DFT results

compound & symmetry & functional & average volume per atom [Å3/atom] \\
\hline
PtNi$_{7}$ intermetallic & Fm$\bar{3}$m, cubic & AM05 & 11.0 \\
Ag$_{2}$RhO$_{2}$F & P$\bar{3}$m1, trigonal & SOGGA11 & 13.5 \\
GdIr & P63/mmc & PBEsol & 22.4 \\
lutetium scandium tin oxide LuSc$_{2}$Sn$_{3}$O$_{6}$ & C2/m, monoclinic & PBEsol & 15.2 \\